Within r2SCAN+rVV10, S-site Nb in free-standing 2H-WS2 single layer is found to have a most stable charge with Fermi level in mid gap of 0.00 e.

Within rev-vdW-DF2, the cross-layer V_S–O_S complex in freestanding single-layer 2H-MoS2 is found to have a most stable charge with Fermi level in mid gap of 0.00 e.

Within r2SCAN+rVV10, yttrium on the nitrogen site in freestanding monolayer h-BN is found to have a most stable charge with Fermi level in mid gap of 0.00 e.

Within rev-vdW-DF2, Se-site As in free-standing 2H-WSe2 single layer is found to have a most stable charge with Fermi level in mid gap of -1 e.

Janus 2H MoSSe monolayer (no substrate) with substitutional O_Se was studied in r2SCAN+rVV10, where its most stable charge with Fermi level in mid gap equals 0.00 e.

Within dielectric-dependent range-separated hybrid r2SCAN, free-standing 1T-ZrS2 monolayer with an H interstitial inside the layer is found to have a most stable charge with Fermi level in mid gap of 1 e, a highest stable charge of 1 e and a lowest stable charge of -1 e.

Mo-site Hf in free-standing 2H-MoSe2 single layer was studied in dielectric-dependent range-separated hybrid r2SCAN, where its most stable charge with Fermi level in mid gap equals -1 e, its highest stable charge equals 1 e and its lowest stable charge equals -2 e.

Within hybrid DFT (HSE06), Te-site Ni in free-standing 2H-MoTe2 single layer is found to have a most stable charge with Fermi level in mid gap of 0.00 e, a highest stable charge of 1 e and a lowest stable charge of -1 e.

the Pd-adatom defect on free-standing monolayer PdSe2 in the pentagonal phase was studied in rev-vdW-DF2, where its most stable charge with Fermi level in mid gap equals 0.00 e.

Within dielectric-dependent range-separated hybrid r2SCAN, an adatom of S on free-standing monolayer 1T-HfS2 is found to have a most stable charge with Fermi level in mid gap of 0.00 e, a highest stable charge of 2 e and a lowest stable charge of -2 e.